r2SCAN predicts that Mg$_{12}$Ga$_6$Al in No. 148 has an interband part of Im ε(ω) at a photon energy of 3 eV of 6.2 and an interband part of Im ε(ω) at a photon energy of 5 eV of 1.3. r2SCAN gives Y$_3$Ir$_8$In in No. 160 a density of states at the Fermi level with spin-orbit coupling of 0.86 per eV per atom.